Computed values

When the Mg2 Pd3 Sn1 (10-10) surface (P-3m1) (slab thickness = 15.6 Å) is calculated with PBEsol, the workfunction is 3.83 eV. When the point defect v_Zr⁰ in Ca1 Zn6 Zr2 (P6/mmm) (cell size N_atoms = 27) is calculated with r2SCAN (remark: doubtful: the cell's symmetry or starting geometry may have kept it from a lower structure), the average outward movement of the atoms coordinating the defect site is 0.004 Å and the maximum displacement of a host atom from its unrelaxed position is 0.045 Å. When the C1 N4 Sc5 (110) surface (I4/m) (slab thickness = 10.1 Å) is calculated with MVS, the density of electronic states g(E) within roughly 0.2 eV on either side of the Fermi level is 0.292 states/eV per atom. We ran HSE06 on the Ag2 Al1 Mn2 S6 (110) surface (C2/m) (slab thickness = 9.7 Å) and found that its net magnetic moment μ is 0.64 μB per atom. We ran WC on a (001) slab of Ca1 Pd2 Sn1 (thickness t ≈ 11 Å (ordered-cell indices)) and found that its density of electronic states g(E) within roughly 0.2 eV on either side of the Fermi level is 0.388 states/eV per atom. We ran MACE-MPA-0 (machine-learned potential) on Co2 Cu1 Zr3 (P4/mmm) and found that its formation energy is -0.23 eV atom⁻¹. When the (001) surface of Mn2Ni4Zn3 (C2/m) (22.1 Å film) is calculated with PBEsol, the net magnetic moment μ is 0.83 μB per atom. We ran LDA on the (010) surface of MgCdS2 (Cm) (10.2 Å film) (remark: doubtful: it includes the strain energy of another functional's geometry) and found that its surface energy γ is 0.61 J/m².